PBE0-D3(BJ) run on gaseous CH3N(CH3)CH2C(CH3)O finished: longest carbon-nitrogen bond length = 1.45 Å